Simulation summary

HfNiSi2 (P4/nmm), Zn substituting for Ni, 1 in 8
functional: SG4
density of states within about 0.4 eV of the Fermi level: 0.550 states/eV per atom